{"formula": "SiO2 on the polar faces of 4H-SiC (model 3)", "case": "model's 3 C atoms bonded to three Si and one O in the 4H-SiC in a stack", "xc": "PBEsol on HSE06 geometries", "remark": "atoms' shifts narrowly missed their lab check; one small model of the interface", "mean initial-state C 1s binding-energy shift (relative to the mean line inside the 4H-SiC) [eV]": 1.31, "lowest initial-state C 1s binding-energy shift (relative to the mean line inside the 4H-SiC) [eV]": 1.21, "highest initial-state C 1s binding-energy shift (relative to the mean line inside the 4H-SiC) [eV]": 1.37}
{"formula": "monoclinic HfO2(001) between TaC(001) electrodes", "case": "model's 10 C atoms bonded to five Ta and one Hf in the electrode in a stack", "xc": "PBEsol on r2SCAN geometries", "remark": "atoms' shifts narrowly missed their lab check; one small model of the interface", "mean C 1s binding energy minus its electrode-interior mean in the initial-state picture [eV]": -0.08, "C 1s ΔBE (initial state, min) vs. the electrode-interior average [eV]": -0.21, "highest C 1s binding energy shift in the initial-state approximation, relative to the average binding energy in the electrode interior [eV]": 0.20}